First-principles data

Ni8Sn2Sb (Immm), (001) surface plane, d_slab = 10.9 Å by PET-OMat-S (machine-learned potential) -> E_surf 1.8 J/m²